| formula | space group | system | method | remark | result |
|---|---|---|---|---|---|
| ZnWO4 | P2/c | - | r²SCANh | - | calculated band gap 4.20 eV |
| Pd2Mn2Ti | #71 | - | r²SCAN | - | density 8.21 g/cm³; energy above competing phases 44 meV/atom; cohesive energy 4.31 eV/atom; states at Fermi level 0.64 per eV per atom |
| TiPdO4 | #65 | (110) surface plane | r²SCAN | - | surface energy 1.36 J/m2 |
| Co2CuO4 | #2 | - | r²SCAN+U | - | density 6.00 g/cm³; energy above competing phases 81 meV/atom |
| YInTiO5 | Pnma | - | r²SCAN | - | density 5.55 g/cm³; cohesive energy 6.21 eV/atom |
| Li7P3S11 | #2 | - | r²SCANh | the crystal is unstable | energy of hydrolysis to H2S -0.99 eV per H₂O |
| BaZr4Si2 | Cmcm | - | r²SCAN | - | formation energy -0.64 eV/atom |
| PdIrMn2 | #139 | - | r²SCAN | - | density 11.96 g/cm³; energy above competing phases 177 meV/atom; cohesive energy 4.75 eV/atom; states at Fermi level 0.51 per eV per atom |
| La3SrSbSe4 | #146 | - | r²SCAN | - | density 5.89 g/cm³; energy above competing phases 74 meV/atom; cohesive energy 5.02 eV/atom |
| Sr2OS2 | #216 | - | the learned potential PET-MAD, at its own relaxed structure and not DFT's | - | volume in a learned potential, at its own relaxed structure 23.61 Å³ per atom; formation energy in a learned potential, at its own relaxed structures -2.400 eV per atom; energy above rivals in a learned potential, at its own relaxed structures 68 meV per atom |
| V2AlF9 | #164 | - | r²SCAN+U | - | volume 13.5 Å³/atom |
| PdMn3 | #194 | - | r²SCAN | - | volume 14.7 Å³/atom |